Simulation summary

Calculations on GeTiO3 [P4mm] (on the lattice of GeZrO3) with HLE17 yield a calculated minimum direct energy gap of 2.700 eV.

Calculations on PtCo2PdNi4 [P-4m2] with optPBE-vdW yield a net spin moment of 0.84 μB/atom.

Calculations on orthorhombic IrMoO<sub>5</sub> [Amm2, no. 38] (6 GPa) with PET-OMat-S (machine-learned potential) yield an average volume per atom of 13.0 Å³/atom.

Calculations on AuBiS2 [R-3m] (on the lattice of AgBiS2) with DFT-PBEsol yield a DOS within ~0.2 eV of E<sub>F</sub> of 0.189 states/eV per atom and an average Fermi velocity of 5.585 10⁵ m/s.

With CHGNet 0.3.0 (machine-learned potential), we obtain for orthorhombic Sr<sub>2</sub>Os<sub>4</sub>GeP<sub>3</sub> [Amm2, no. 38] (3 GPa) an average volume per atom of 18.2 Å³/atom.

Calculations on tetragonal CuTi<sub>4</sub>Al<sub>5</sub> [P4/mmm, no. 123] with DFT-r2SCAN yield a bulk modulus B of 123 GPa.

With DFT-r2SCAN, we obtain for tetragonal Hf<sub>4</sub>ZrRh [P4/mmm, no. 123] (-0.5% strain applied along the [001] axis) a DOS within ~0.2 eV of E<sub>F</sub> of 0.932 states/eV per atom, a strain energy of 0.221 meV/atom and a σ<sub>uniaxial</sub> (tensile > 0) of -0.380 GPa.

Calculations on CdZn5SSe5 [P3m1] (-1.6% uniaxial strain along [11-20]) with r²SCAN0 yield a calculated energy band gap of 3.25 eV.

Calculations on orthorhombic Ca<sub>2</sub>CdPBi [Cmc2<sub>1</sub>, no. 36] (-2.25% [100] uniaxial strain, lateral dimensions fixed) with DFT (LDA) (remark: doubtful: the gap is so narrow that the bands may be crossed or inverted) yield a calculated energy band gap of 0.06 eV.

Calculations on trigonal MnCo<sub>3</sub>Al<sub>2</sub> [P-3m1, no. 164] (-1.5% strain applied along the [0001] axis) with DFT-PBEsol yield an average volume per atom of 11.1 Å³/atom.

With mBEEF, we obtain for hexagonal Mo<sub>4</sub>AlGeC<sub>2</sub> [P-6m2, no. 187] an E<sub>f</sub> of -0.09 eV atom⁻¹.

Calculations on BaScGa2O6 [R-3] with DFT-r2SCAN yield an average volume per atom of 15.0 Å³/atom.